Relaxed structures from a DFT study of atomic O adsorbed on Rh(111) precovered with 9.9 O per nm²

They can include metastable forms and reference structures, such as a clean host or a free molecule. Learned potentials proposed many of the starting structures, and made any amorphous part.

A slab (O11Rh64), relaxed in rev-vdW-DF2 with the first 32 atoms held:
75
Lattice="10.7803 0 0 -5.3901 9.336 0 0 0 20" pbc="T T F"
Rh 0 1.556 6
Rh 2.695 1.556 6
Rh 5.39 1.556 6
Rh 8.085 1.556 6
Rh -1.347 3.89 6
Rh 1.347 3.89 6
Rh 4.043 3.89 6
Rh 6.738 3.89 6
Rh -2.695 6.224 6
Rh 0 6.224 6
Rh 2.695 6.224 6
Rh 5.39 6.224 6
Rh -4.043 8.558 6
Rh -1.348 8.558 6
Rh 1.348 8.558 6
Rh 4.043 8.558 6
Rh 1.347 0.778 8.2
Rh 4.043 0.778 8.2
Rh 6.738 0.778 8.2
Rh 9.433 0.778 8.2
Rh 0 3.112 8.2
Rh 2.695 3.112 8.2
Rh 5.39 3.112 8.2
Rh 8.085 3.112 8.2
Rh -1.347 5.446 8.2
Rh 1.347 5.446 8.2
Rh 4.043 5.446 8.2
Rh 6.738 5.446 8.2
Rh -2.695 7.78 8.2
Rh 0 7.78 8.2
Rh 2.695 7.78 8.2
Rh 5.39 7.78 8.2
Rh 1.348 2.337 10.333
Rh 6.745 2.34 10.325
Rh -1.347 7.004 10.333
Rh 4.035 7 10.329
Rh 2.702 0.001 10.39
Rh 5.389 0.003 10.396
Rh 10.779 0 10.384
Rh -1.345 2.33 10.38
Rh 4.048 2.327 10.391
Rh -2.692 4.665 10.382
Rh 0.014 4.675 10.382
Rh 2.692 4.666 10.403
Rh 5.387 4.676 10.374
Rh -4.039 6.996 10.381
Rh 1.344 6.997 10.402
Rh 2.701 9.326 10.375
Rh -0.069 1.554 12.631
Rh 5.403 1.57 12.645
Rh 8.102 1.575 12.561
Rh -1.435 3.847 12.613
Rh 6.755 3.905 12.557
Rh -2.738 6.169 12.635
Rh 5.393 6.218 12.64
Rh 4.035 8.579 12.639
Rh 2.711 1.549 12.656
Rh 1.309 3.906 12.679
Rh 4.049 3.881 12.703
Rh -0.018 6.192 12.682
Rh 2.641 6.199 12.662
Rh -4.061 8.556 12.669
Rh -1.347 8.589 12.654
Rh 1.335 8.582 12.707
O 1.314 0.798 13.834
O -2.696 7.747 13.826
O 2.7 7.777 13.849
O 6.823 0.875 13.857
O -0.102 3.099 13.855
O 2.673 3.094 13.874
O 5.511 3.149 13.853
O -1.417 5.368 13.862
O 4.036 5.457 13.854
O -0.032 7.779 13.876
O 5.372 7.777 13.854

A slab (O10Rh64), relaxed in rev-vdW-DF2 with the first 32 atoms held:
74
Lattice="10.7803 0 0 -5.3901 9.336 0 0 0 20" pbc="T T F"
Rh 0 1.556 6
Rh 2.695 1.556 6
Rh 5.39 1.556 6
Rh 8.085 1.556 6
Rh -1.347 3.89 6
Rh 1.347 3.89 6
Rh 4.043 3.89 6
Rh 6.738 3.89 6
Rh -2.695 6.224 6
Rh 0 6.224 6
Rh 2.695 6.224 6
Rh 5.39 6.224 6
Rh -4.043 8.558 6
Rh -1.348 8.558 6
Rh 1.348 8.558 6
Rh 4.043 8.558 6
Rh 1.347 0.778 8.2
Rh 4.043 0.778 8.2
Rh 6.738 0.778 8.2
Rh 9.433 0.778 8.2
Rh 0 3.112 8.2
Rh 2.695 3.112 8.2
Rh 5.39 3.112 8.2
Rh 8.085 3.112 8.2
Rh -1.347 5.446 8.2
Rh 1.347 5.446 8.2
Rh 4.043 5.446 8.2
Rh 6.738 5.446 8.2
Rh -2.695 7.78 8.2
Rh 0 7.78 8.2
Rh 2.695 7.78 8.2
Rh 5.39 7.78 8.2
Rh 1.342 2.34 10.331
Rh 6.743 2.34 10.328
Rh -1.348 7.002 10.342
Rh 4.039 7.001 10.336
Rh 2.701 0.002 10.395
Rh 5.388 0.003 10.402
Rh -1.343 2.327 10.36
Rh 4.046 2.328 10.396
Rh 0.014 4.671 10.375
Rh 2.699 4.675 10.384
Rh 5.39 4.675 10.379
Rh 8.077 4.67 10.377
Rh -4.033 6.998 10.397
Rh 1.342 7 10.4
Rh 2.7 9.325 10.373
Rh 5.388 9.324 10.376
Rh -1.355 3.817 12.55
Rh -0.078 1.603 12.572
Rh 8.154 1.601 12.574
Rh 1.317 3.892 12.575
Rh 6.756 3.892 12.565
Rh 4.038 8.584 12.649
Rh 2.679 1.564 12.66
Rh 5.401 1.567 12.655
Rh 4.035 3.869 12.723
Rh -2.717 6.137 12.674
Rh -0.001 6.146 12.678
Rh 2.65 6.208 12.658
Rh 5.414 6.214 12.659
Rh -4.058 8.572 12.701
Rh -1.35 8.585 12.663
Rh 1.345 8.577 12.704
O 1.224 0.879 13.835
O 6.852 0.882 13.838
O -2.678 7.742 13.847
O 2.566 3.137 13.87
O 5.511 3.14 13.866
O -1.355 5.252 13.875
O 4.035 5.457 13.851
O -0.026 7.749 13.859
O 2.701 7.777 13.855
O 5.372 7.781 13.861
